First-principles data

formula & symmetry & functional & result \\
\hline
Ag2HgSnF8 & P2/m & r²SCAN & calculated E_gap 1.2 eV \\
CaNbRh2 & P4/mmm & r²SCAN & imaginary dielectric function ε2 (interband only) at 0.5 eV 27; imaginary dielectric function ε2 (interband only) at 0.75 eV 29; imaginary dielectric function ε2 (interband only) at 1 eV 36; imaginary dielectric function ε2 (interband only) at 1.25 eV 25; imaginary dielectric function ε2 (interband only) at 1.5 eV 17; imaginary dielectric function ε2 (interband only) at 2 eV 19 \\
ordered Sc2Mg0.5Zn0.5Ga & R-3m & r²SCAN & Re(ε) at 633 nm 1.3; imaginary dielectric function ε2(633 nm) 24 \\
Sr6As3F & Cmc2_1 & r2SCAN+rVV10 & partial DOS of Sr 4d states at EF per eV and Sr atom 0.37; partial DOS of As 4s states at EF per eV and As atom 0.021; partial DOS of As 4p states at EF per eV and As atom 0.14; partial DOS of F 2p states at EF per eV and F atom 0.030 \\
Nb3CuAl3Si2 & P-62m & r²SCAN & reflectance dip wavelength 520 nm; reflectance at the dip minimum 39 % \\
CsLiAuSb & R3m & r2SCAN+rVV10 & ⟨q_Bader⟩(Cs) 0.73 e; ⟨q_Bader⟩(Li) 0.87 e; ⟨q_Bader⟩(Au) -0.92 e; ⟨q_Bader⟩(Sb) -0.68 e \\
Mo9NiSi6 & I-42m & r²SCAN & atomic volume 14 Å^3/atom \\
Ni3Pd3Pt & R-3 & r²SCAN & partial DOS of Ni 3d states at EF per eV and Ni atom 1.18; partial DOS of Pd 4d states at EF per eV and Pd atom 0.61; partial DOS of Pt 5d states at EF per eV and Pt atom 0.58 \\
V3MoSe8 & Pm & r2SCAN+rVV10 & ⟨q_Bader⟩(V) 1.35 e; ⟨q_Bader⟩(Mo) 1.10 e; ⟨q_Bader⟩(Se) -0.64 e \\
RhPdP & P4/nmm & r²SCAN & rhodium 4d occupation number per atom 8.1; occupied Rh 4d band centre relative to EF -3.85 eV; palladium 4d occupation number per atom 9.2; occupied Pd 4d band centre relative to EF -3.25 eV; phosphorus 3p occupation number per atom 3.4; occupied P 3p band centre relative to EF -5.75 eV \\
Ba3Nb6Si4O26 & P-62m & r2SCAN shifted to the HSE06 gap & energy at which direct absorption first reaches 1 per micrometre 4.24 eV; calculated offset of the absorption onset above the band gap 0.36 eV; energy at which direct absorption first reaches 10 per micrometre 4.63 eV; direct optical absorption coefficient α at λ = 589 nm 0.00 per μm; ideal PCE at 0.5 μm absorber thickness (direct transitions only) 0.0 % \\
C5H9GdN2O8 & C222_1 & r2SCAN+rVV10 shifted to the HSE06 gap & energy at which direct absorption first reaches 1 per micrometre 6.47 eV; calculated offset of the absorption onset above the band gap 0.08 eV; energy at which direct absorption first reaches 10 per micrometre 6.70 eV; direct optical absorption coefficient α at λ = 589 nm 0.00 per μm; ideal PCE at 0.5 μm absorber thickness (direct transitions only) 0.0 % \\